PET-OMat-S (machine-learned potential) run on trigonal NbMo2 [P-3m1] finished: formation energy from the elements = -0.07 eV atom⁻¹
PBE+D3(BJ) run on trigonal TiSnS3Te [P3m1] finished: formation energy from the elements = -0.79 eV atom⁻¹
r2SCAN run on monoclinic magnesium metagermanate (MgGeO3) [Cm] (remark: doubtful: it includes the strain energy of another functional's geometry) finished: formation energy from the elements = -2.15 eV atom⁻¹; vs observed: MgGeO3 (phase not stated): formation enthalpy = -1208.3 kJ/mol (298 K)
PBEsol run on Ag4AuCuSn2 [Amm2] finished: formation energy from the elements = -0.03 eV atom⁻¹
PBE+D3(BJ) run on BiSbSTe2 [R3m] finished: formation energy from the elements = -0.27 eV atom⁻¹
LAK run on rhombohedral Mn3WO6 [R3] (remark: doubtful: it includes the strain energy of another functional's geometry) finished: formation energy from the elements = -2.25 eV atom⁻¹
PBE run on trigonal ScAu2NiO4 [P-3m1] (remark: not the ground state) finished: formation energy from the elements = -1.37 eV atom⁻¹
PBEsol run on hexagonal WReS4 [P-6m2] (remark: doubtful: it includes the strain energy of another functional's geometry) finished: formation energy from the elements = -0.63 eV atom⁻¹
PBEsol run on BaGe [Cmcm] finished: formation energy from the elements = -0.63 eV atom⁻¹
PBE+U run on orthorhombic Li2CoGe2O6 [Fdd2] finished: formation energy from the elements = -2.10 eV atom⁻¹
PET-OMat-S (machine-learned potential) run on tetragonal PbZnS2 [P-4m2] finished: formation energy from the elements = -0.50 eV atom⁻¹
PBE run on monoclinic Ru6PdNiSi4 [Pm] finished: formation energy from the elements = -0.40 eV atom⁻¹
PBEsol run on NbRuSi [F-43m] finished: formation energy from the elements = -0.33 eV atom⁻¹
PET-MAD-S 1.6 (machine-learned potential) run on rhombohedral SrZrBi2 [R-3m] finished: formation energy from the elements = -0.77 eV atom⁻¹
rVV10 run on trigonal Y2Ge2Te5 [P-3m1] finished: formation energy from the elements = -0.77 eV atom⁻¹
PBE run on orthorhombic HfZr2MoO8 [Pmm2] (remark: doubtful: it includes the strain energy of another functional's geometry) finished: formation energy from the elements = -3.11 eV atom⁻¹
PET-OMat-S (machine-learned potential) run on monoclinic Pt2Pd2GeSi3 [Pm] finished: formation energy from the elements = -0.56 eV atom⁻¹
LDA run on La3BiAl2O9 [P4/mmm] (remark: doubtful: it includes the strain energy of another functional's geometry) finished: formation energy from the elements = -2.95 eV atom⁻¹
vdW-DF-cx run on Li3La [Fm-3m] finished: formation energy from the elements = 0.23 eV atom⁻¹
PET-MAD-S 1.6 (machine-learned potential) run on tetragonal Cs3Na2Cl5 [P4/mmm] finished: formation energy from the elements = -2.07 eV atom⁻¹
PBEsol run on trigonal HgCd3S2Se2 [P3m1] finished: formation energy from the elements = -0.47 eV atom⁻¹
PET-OMAD-S (machine-learned potential) run on Hg3Cd [P63/mmc] finished: formation energy from the elements = 0.00 eV atom⁻¹
revTPSS run on trigonal Hf2ZrC3 [P-3m1] (remark: doubtful: it includes the strain energy of another functional's geometry) finished: formation energy from the elements = -1.10 eV atom⁻¹
PET-OMat-S (machine-learned potential) run on ZrSSe, sheet finished: formation energy from the elements = -1.46 eV atom⁻¹
SevenNet-l3i5 (machine-learned potential) run on tetragonal Co15Al4 [P4/mmm] finished: formation energy from the elements = -0.12 eV atom⁻¹
LDA run on Sn2S2SeTe [P3m1] finished: formation energy from the elements = -0.31 eV atom⁻¹
MACE-MPA-0 (machine-learned potential) run on rhombohedral BiAlO3 finished: formation energy from the elements = -2.23 eV atom⁻¹
PBEsol run on SiC [P-6m2] finished: formation energy from the elements = 0.96 eV atom⁻¹; vs observed: SiC (phase not stated): formation enthalpy = -65.3 kJ/mol (298 K, marked uncertain)
PET-OMat-S (machine-learned potential) run on Pd2GeSi [P4/mmm] finished: formation energy from the elements = -0.32 eV atom⁻¹
PBEsol run on trigonal gadolinium scandium oxide (GdScO3) [P3m1] finished: formation energy from the elements = -3.52 eV atom⁻¹
LDA run on tetragonal Al2AsSb [P-4m2] finished: formation energy from the elements = -0.28 eV atom⁻¹
PBE+D3(BJ) run on trigonal Zr2Se3Te [P-3m1] finished: formation energy from the elements = -1.22 eV atom⁻¹